First-principles data

Within r²SCAN+U, FeCrO3 in Pnma is found to have a ρ of 4.80 g cm⁻³ and an energy above the convex hull of competing phases of 39 meV/atom. Experiment gives FeCrO3 (R-3c) a density of 5 g/cm³.